Calculated properties

an O vacancy near the interface of Hf0.5Zr0.5O2/SiO2 on Si(001) (3.6 Å into the amorphous Hf0.5Zr0.5O2 from interface 2, the first interface of SiO2 with Hf0.5Zr0.5O2, at a site bonded to 1 Hf + 3 Zr) was studied in r²SCAN (remark: one site in one model; a metastable level in HSE06; the glass itself may hold the carrier; a nearby site is lower; a lower state of another sort isn't counted; the same calculation in HSE06 missed its lab check), where its Fermi energy relative to the Si VBM at which charge states +1 and 0 are equally stable equals 0.40 eV.
Within HSE, the Ti-vacancy pair (TiSi–VSi) in 4H-SiC (hexagonal and quasi-cubic Si sites, net spin 2 μB at charge 0 and 3 μB at charge -1, metastable configuration at charge 0) (remark: the same atoms are lower as another defect; may be a broken-symmetry spin state; the spin is unsure; the pair isn't bound at some charges; such values missed their lab check) is found to have an energy released on relaxing charge state 0 from the equilibrium geometry of charge state -1 to its own of 0.25 eV, a Huang–Rhys factor for lattice relaxation after the charge-state change -1 → 0, evaluated in charge state 0 of 3.4, an effective phonon energy ħΩ in charge state 0, along the 0/-1 configuration coordinate of 59 meV, an energy released on relaxing charge state -1 from the equilibrium geometry of charge state 0 to its own of 0.24 eV, a Huang–Rhys factor for lattice relaxation after the charge-state change 0 → -1, evaluated in charge state -1 of 3.4 and an effective phonon energy ħΩ in charge state -1, along the 0/-1 configuration coordinate of 59 meV.
Within binary-encounter-Bethe (BEB) theory on G0W0 levels//ωB97X-D3(BJ), gaseous Zr(MeCp)2Me (name: methylbis(methylcyclopentadienyl)zirconium) (remark: not checked against measurements) is found to have a total electron-impact ionization cross section at 8 eV of 0.649 Å², a total electron-impact ionization cross section at 10 eV of 2.36 Å², a total electron-impact ionization cross section at 12 eV of 4.57 Å², a total electron-impact ionization cross section at 15 eV of 9.23 Å², a total electron-impact ionization cross section at 20 eV of 17.8 Å² and a total electron-impact ionization cross section at 30 eV of 29.7 Å².
Within r²SCAN, the In-vacancy pair (InGa–VGa) in GaN (spin magnetic moments of 2 and 3 μB in charge states +1 and 0, respectively) (remark: the same atoms are lower as another defect; may be a broken-symmetry spin state; the spin is unsure; such energies were too low in their lab check) is found to have a vertical luminescence energy for conduction-band electron capture, initial defect charge +1 of 2.05 eV and a vertical photoionisation energy for hole release from charge state +1 of 0.31 eV.
As on O's site in monoclinic ZrO2 (space group P21/c) (on the O site with 4 Zr neighbours at a mean 2.21 Å, net spin 0 μB at charge +3 and 1 μB at charge +2, in a metastable form at charge +2) was studied in HSE06 + one-dimensional multiphonon theory (remark: it has rearranged away from the named sites; one charge is never the lowest (negative U); from an extrapolated curve; near or past the s-wave limit, so it only shows fast capture; such values missed their lab check badly, and real capture can be far faster), where its direct nonradiative multiphonon electron capture cross section at room temperature, initial charge state +3 equals 8.2e-13 cm², its direct nonradiative multiphonon electron capture cross section at T = 150 K, initial charge state +3 equals 1.7e-12 cm², its direct nonradiative multiphonon electron capture cross section at T = 450 K, initial charge state +3 equals 5.2e-13 cm², its electron capture coefficient Cn at room temperature by direct multiphonon capture, initial charge state +3 equals 5.5e-06 cm³/s and its Ea of the electron capture cross section around 300 K, defect initially in charge state +3 equals -0.03 eV.
Within HSE, a C vacancy near the interface of nitridated SiO2 with the polar faces of 4H-SiC (3.8 Å into the 4H-SiC from interface 1, the Si face, (0001), of 4H-SiC against nitrided SiO2, at a site bonded to 4 Si) (remark: one site in one model; this method missed its lab check) is found to have a one third of the trace of the 29Si hyperfine tensor A, atom with the most spin, charge state -1 of -367.5 MHz.
the reaction ZrF4(g) → ZrF4(s) was studied in r²SCAN+rVV10//rev-vdW-DF2 (remark: this method missed its lab check, putting depositions too far uphill), where its ΔE_elec of reaction equals -2.63 eV, its reaction free energy at 200 °C with each gas at 1 bar equals -1.52 eV, its reaction free energy at 300 °C with each gas at 1 bar equals -1.31 eV and its reaction free energy at 400 °C with each gas at 1 bar equals -1.09 eV.
Co diffusion along the coincidence interface of Cu(111) with N-terminated TiN(111) (matched at 4:3 surface cells, rotated by 30°, TiN strained by -2.4% and -2.4%) was studied in r²SCAN (remark: this method missed its lab check; an idealized interface), where its segregation energy from the Cu lattice interior, most stable bulk site as reference (negative = stable segregation) equals -0.29 eV.